Ge(100)(2×1) with two Br atoms per dimer (one on each Ge), etch step (*Ge)2GeBr2 → the surface without it + GeBr2(g) (GeBr2 leaving; once the site has reacted with 1 Br2), 1.28 nm² supercell / r²SCAN+rVV10 (remark: includes the strain of a crowded layer; one ligand starts as a bridge to another atom; other bonds change too) / zero-point correction to the activation barrier -0.03 eV
otherwise H-covered Si(001)-2×1, reaction Sb(CH3)3(g) → Sb(CH3)2* + CH3* (dissociative adsorption) at the two atoms of one dimer (bare Si and bare Si), 2.36 nm² cell / r²SCAN+rVV10 / zero-point correction to the activation barrier (from the adsorbed state) -0.06 eV / zero-point correction to the transition-state energy (relative to the separated reactants) -0.03 eV / zero-point correction to the adsorption energy before reaction 0.04 eV / zero-point correction to the reaction energy (from the separated reactants to the product) 0.04 eV
α-cristobalite SiO2(101) at a hydroxyl coverage of 4.9 nm⁻² (one OH per silanol Si), reaction In-O-H* + TiCl4 → In-O-TiCl3* + HCl (next cycle's ligand exchange; following O-H* + InMe3 → O-InMe2* + CH4 and then O-InMe2* + H2O → O-InMe(OH)* + CH4 and then O-InMe(OH)* + H2O → O-In(OH)2* + CH4; the grafted In is bonded to one O and one OH of the surface), 1.63 nm² surface cell / r²SCAN+rVV10 (remark: other bonds change too; the starting surface has a lower form) / zero-point correction to the activation barrier (from the adsorbed state) -0.13 eV / zero-point correction to the transition-state energy (relative to the separated reactants) -0.09 eV / zero-point correction to the reaction energy (from the separated reactants to the separated products) -0.10 eV